Simulation summary

With vdW-DF2, we obtain for Zn8Hg2S2Te5Se3 in C2, #5 (remark: doubtful: it includes the strain energy of another functional's geometry) a ΔH_f of -0.55 eV atom⁻¹. Calculations on Pd4Au3Al in I4/mmm with PET-OMat-S (machine-learned potential) yield a ΔH_f of -0.37 eV atom⁻¹. Calculations on a sheet of Ni2TaTe2 in Pnma, #62 (1 layer) with rVV10 yield a ΔH_f of -0.23 eV atom⁻¹. With DFT-HSE06, we obtain for PtHfSr in P4/nmm, #129 (remark: doubtful: it includes the strain energy of another functional's geometry) a ΔH_f of -0.78 eV atom⁻¹. With DFT-PBEsol, we obtain for Cs2AsPS6 in Imm2 a ΔH_f of -0.62 eV atom⁻¹. Calculations on Zn5MnHf6 in Immm, #71 with SevenNet-l3i5 (machine-learned potential) yield a ΔH_f of -0.18 eV atom⁻¹. With SCAN+rVV10, we obtain for Cu2Y2Mg in P4/mbm, #127 (remark: doubtful: it includes the strain energy of another functional's geometry) a ΔH_f of -0.30 eV atom⁻¹. Calculations on Ga3Re in P42/mnm, #136 with BEEF-vdW (remark: doubtful: it includes the strain energy of another functional's geometry) yield a ΔH_f of -0.04 eV atom⁻¹.